First-principles data

trigonal AgMnPuO6 (space group P-31c)
functional: r2SCAN+U
enthalpy of formation: -1.70 eV per atom

orthorhombic SrPdIn (space group Pnma)
functional: DFT (r2SCAN)
enthalpy of formation: -0.72 eV per atom

orthorhombic TiRhZn (space group Cmcm)
functional: DFT (r2SCAN)
enthalpy of formation: -0.62 eV per atom

EuTe (space group Pm-3m)
functional: r2SCAN+rVV10
enthalpy of formation: -1.72 eV per atom
measured: EuTe (rock-salt, Fm-3m): formation enthalpy -2.021 eV/atom (298 K)

tetragonal Sr2Ag3AuZn4 (space group P-4m2)
functional: DFT (r2SCAN)
enthalpy of formation: -0.28 eV per atom

rhombohedral Li4PmDy3Se8 (space group R-3m)
functional: DFT (r2SCAN)
enthalpy of formation: -1.95 eV per atom

monoclinic C10H10Cl4MnN2 (space group C2/c)
functional: r2SCAN+rVV10
enthalpy of formation: -0.34 eV per atom

monoclinic TlUSe2F (space group P2_1/m)
functional: r2SCAN+rVV10
enthalpy of formation: -1.79 eV per atom